Computed values

| Formula | Symmetry | Case | Functional | Result |
|---|---|---|---|---|
| FeIr₆Cu intermetallic | P4/mmm, No. 123 | uniaxial strain ε = -2.4% along [110] | LAK | N(E) within ~0.2 eV of E_F 0.876 states/eV per atom; spin polarisation of the electronic states near the Fermi level -6.08 %; highest spin magnetic moment among all atomic sites 3.322 μ_B |
| Al1 C2 Ge1 Mo4 | P-6m2, No. 187 | - | HSE06 | N(E) within ~0.2 eV of E_F 0.441 states/eV per atom |